Th2TiO6 [Ccce, #68] was studied in DFT-HSE06, where its formation energy equals -3.72 eV/atom. Within DFT-r2SCAN, Y6FeSb2 [P-62m, #189] is found to have a shear modulus of 32 GPa and a Young's modulus of 81 GPa. Within DFT-r2SCAN, Ca3Mg6Ge2Si3 [P6_3/m, #176] is found to have a shear modulus of 42 GPa and a Young's modulus of 101 GPa. Within DFT-r2SCAN, RbNi2P2 [Cmcm, #63] is found to have a density of 4.40 g/cm³, an energy above competing phases of -54 meV/atom, a cohesive energy of 3.96 eV/atom and a states at Fermi level of 0.27 per eV per atom. SnGe2Si3 [P-3m1, #164] was studied in DFT-r2SCAN, where its volume equals 23.2 Å³/atom. Within r2SCAN+rVV10, BSBr (001) [P2_12_12_1, #19] is found to have a surface energy of 0.12 J/m2. Within r2SCAN+U, Li3Ag4Fe2Cr3O16 [Cm, #8] is found to have a volume of 11.7 Å³/atom. The (311) surface of VNiBe2 [Fm-3m] was studied in DFT-PBEsol, where its work function equals 4.42 eV. Within DFT-PBEsol, the (10-14) surface of Ti3Cr4C7 [R-3m] (no spin) is found to have a surface energy of 2.90 J/m2. Within DFT-HSE06, Na2ZnF4 [Pbam, #55] is found to have a computed band gap of 6.93 eV. FeBe4 [I4/m, #87] (no spin) was studied in DFT-r2SCAN, where its density equals 3.69 g/cm³ and its cohesive energy equals 3.99 eV/atom. Cs5GeSbAs2 [Pnma, #62] was studied in DFT-r2SCAN, where its lattice thermal conductivity along a at 300 K by the Boltzmann equation in r2SCAN equals 0.16 W/(m K), its lattice thermal conductivity along b at 300 K by the Boltzmann equation in r2SCAN equals 0.28 W/(m K), its lattice thermal conductivity along c at 300 K by the Boltzmann equation in r2SCAN equals 0.20 W/(m K), its free path beyond which half of the heat is carried at 300 K by the Boltzmann equation in r2SCAN equals 3.4 nm, its mean lattice thermal conductivity with one isotope of each element at 300 K by the Boltzmann equation in r2SCAN equals 0.22 W/(m K) and its share of the heat-carrying phonons' scattering that is by four-phonon collisions at 300 K by the Boltzmann equation in r2SCAN equals 17.4 %. Zr2Rh2GeTe (112) [P-4m2, #115] was studied in DFT-PBEsol, where its surface energy equals 1.75 J/m2. Within r2SCAN+rVV10, Sn5P12S5 [Pm, #6] is found to have a volume of 22.7 Å³/atom. Within DFT-r2SCAN, SrZnAl3 [I4mm, #107] is found to have a magnetic moment of 0.00 μB/atom. Within DFT-r2SCAN, the (11-21) surface of PdP [P63/mmc] is found to have a surface energy of 0.58 J/m2.